HSE06 hybrid DFT predicts that oxygen vacancy defect in a monoclinic-phase HfO$_2$(010) capacitor with top and bottom TiN(001) electrodes and 7.5 more oxygen atoms per nm² (in monoclinic HfO$_2$, 4.1 Å from the outermost electrode layer at interface 1, site with 3 Hf nearest neighbours, areal density 9.4×10¹³ cm⁻²) (remark: one site in one model; the defect moves or rebonds away from this site; includes another atom's leaving its site; only metastable here) has a number of Bader electrons that the electrode gains from the defect of 0.42 and a shortest distance across the vacancy, Hf-Hf of 3.54 Å.

r2SCAN meta-GGA predicts that an oxygen vacancy in an O-rich Mo(110)/a-Al$_2$O$_3$/Mo(110) stack (6.2 additional O per nm²) (mixed Al/Mo site (1 Al, 3 Mo), 1.2 Å from the electrode's outermost plane at interface 2, 8.9×10¹³ cm⁻²) (remark: one site in one model; unstable Bader basins) has a number of Bader electrons that the electrode gains from the defect of 0.94.

r2SCAN meta-GGA gives substitutional Cl at the O site in orthorhombic Hf$_{0.5}$Zr$_{0.5}$O$_2$ between TiN(111) electrodes with an excess of 5.6 O per nm² (mixed Hf/Ti site (2 Hf, 3 Ti), 1.5 Å from the electrode's outermost plane at interface 1, 6.3×10¹³ cm⁻²) (remark: one site in one model) a number of Bader electrons that the electrode gains from the defect of 0.48, a length of the Cl atom's shortest bond, to Ti of 2.35 Å and a Bader charge of the Cl atom of -0.83 e.

HSE06 hybrid DFT predicts that an O vacancy in a stack of amorphous ZrO2 between TiN(001) electrodes with 5.2 more O per nm² (2.0 Å from the electrode's outer plane at interface 2, at a site bonded to 1 Ti + 2 Zr, 8.6×10¹³ per cm²) (remark: one site in one model; the defect moves or rebonds away from this site; includes another atom's leaving its site) has a number of Bader electrons that the electrode gains from the defect of 1.05.